{"formula": "Ba2Bi3SbO8", "sg": "Cm", "xc": "rev-vdW-DF2", "reciprocal of the direction-averaged inverse hole effective mass [m_e]": 1.291, "excess enthalpy over a mechanical mixture of C2/m BaBi2O4 and C2/m BaSb2O4 [meV/atom]": 0.354}
{"formula": "In4Bi3", "sg": "R-3", "case": "neutral C interstitial, 28-atom cell", "xc": "DFT (r2SCAN)", "maximum change in position of a host atom [Å]": 0.639}
{"formula": "hexagonal Sn2SiGe", "sg": "P63mc", "xc": "DFT (r2SCAN)", "atomic volume [Å³ per atom]": 27.9}
{"formula": "hexagonal ScCu3Ga2", "sg": "P63/mmc", "xc": "r2SCAN+SOC", "average DOS within approximately ±0.4 eV of the Fermi level [states/eV per atom]": 0.345}